Computed values

When interstitial O at the asymmetric 61.9° grain boundary (1 -5 5)/(-7 -1 1) (Σ17) in bcc Mo (site ranked 19 of 60 from the most stable by a learned potential, 0.71 solute atoms per nm²) is calculated with RPBE (remark: not checked against measurements), the binding energy relative to the solute's most stable bulk Mo site, negative when bound is -1.60 eV.